We ran r2SCAN ΔSCF on HSE06 geometries on a Hf atom (bonded to 6 O at 2.06 to 2.33 Å and 1 Si at 2.86 Å; 2.0 Å from the defect's centre; 0.9 Å into the monoclinic HfO2 from the interface) at an O vacancy (charge -1; spin moment 1 μB; 0.6 Å into the amorphous SiO2 from the interface) in a stack of m-HfO₂(001) on a-SiO₂ (remark: atoms' shifts narrowly missed their lab check; one small model of the interface; the mean of any spin-split line; the frozen core made Hf's shifts 21% too large in test molecules) and found that its EB(Hf 4f, with defect) − EB(Hf 4f, same atom without defect) is -1.61 eV.